First-principles data

| Compound | System | Method | Remark | s-like net spin within the atom's PAW radius [electrons] | np↑ − np↓ within the atomic PAW sphere [electrons] | d-orbital spin population in the atom's PAW sphere [electrons] |
|---|---|---|---|---|---|---|
| InGaZnO₄ in a low-density amorphous state at 5.24 g/cm³ | In atom (neighbours O at 2.11, 2.13, 2.13, 2.16 and 2.21 Å; nearest metal Zn at 3.02 Å; 6.9 Å from the defect) at an O vacancy holding one H (charge 0; as H on metal; the missing O was bonded to 2 Ga and 1 Zn; nearest metals Ga at 1.8 Å, Ga at 1.8 Å, In at 3.0 Å, Zn at 3.1 Å and Zn at 4.0 Å) | r²SCAN | a learned potential made the glass; this form is never the stable one in HSE06 | 0.001 | 0.001 | 0.000 |